Formula	Symmetry	Method	Remark	Result
SmCdGa	P-62m	r²SCAN + spin-orbit coupling	The undoped crystal's own electrons and holes change the coefficient by 10 μV/K or more up to 10²⁰ per cm³ at 300 K, up to 10²¹ at 600 K and up to 10²¹ at 900 K, and the second set's often at heavier doping and lower temperature too. Those values, of which some even have their sign reversed, hang on the overlap, and on giving electrons and holes the same relaxation time. r2SCAN can close a real gap. In the DFT code and without spin-orbit coupling, HSE06 gives these bands no gap	intrinsic σ/τ along the a axis at room temperature 23 ×10¹⁸ per Ω m s; intrinsic σ/τ along the a axis at 600 K 24 ×10¹⁸ per Ω m s; intrinsic σ/τ along the a axis at 900 K 27 ×10¹⁸ per Ω m s; ratio of c-axis electrical conductivity to relaxation time at room temperature without doping 93 ×10¹⁸ per Ω m s; ratio of c-axis electrical conductivity to relaxation time at 600 K without doping 91 ×10¹⁸ per Ω m s; ratio of c-axis electrical conductivity to relaxation time at 900 K without doping 94 ×10¹⁸ per Ω m s
CdZnS₂	#31	r2SCAN meta-GGA	signs depend on the cell's orientation	electro-optical coefficient r33 2.46 pm/V; electro-optical coefficient r13 -1.33 pm/V; electro-optical coefficient r23 -1.26 pm/V; electro-optical coefficient r51 -1.22 pm/V; electro-optical coefficient r42 -1.12 pm/V